Calculated properties

crystal & symmetry & system & functional & result \\
\hline
GeSe & - & sheet, +1.5% biaxial strain in its plane & PBEsol+SOC & ionization potential 4.54 eV \\
trigonal CdBe5S3Te3 & P3m1 & - & PET-OMAD-S (machine-learned potential) & wavenumber of the lowest-lying optical phonon at the Brillouin zone centre (negative if imaginary) 27.82 cm-1 \\